Computed values

According to DFT-r2SCAN, Co$_{2}$BeO$_{4}$ (P$\bar{3}$m1, no. 164) has a V/N of 8.1 Å³/atom.

According to r2SCAN+rVV10, Cu$_{3}$Rb$_{3}$As$_{2}$ (R$\bar{3}$m, no. 166) has a V/N of 26.3 Å³/atom.

According to DFT-r2SCAN, SnCuLa (P6$_{3}$/mmc, no. 194) has a V/N of 25.2 Å³/atom.

According to DFT-r2SCAN, RhGe$_{2}$ (Cmce, no. 64) has a V/N of 16.2 Å³/atom.

At the DFT-r2SCAN level, PaNdN$_{2}$Se (P2/m, no. 10) shows a V/N of 19.0 Å³/atom.

According to DFT-r2SCAN, Ru$_{2}$YSi$_{2}$ (I4/mmm, no. 139) has a V/N of 16.5 Å³/atom.

According to r2SCAN+rVV10, Cu$_{3}$I$_{2}$Cl (P2$_{1}$/c, no. 14) has a V/N of 24.1 Å³/atom.

At the r2SCAN+rVV10 level, Ni$_{12}$Th$_{5}$Ac$_{2}$ (P6/mmm, no. 191) shows a V/N of 20.1 Å³/atom.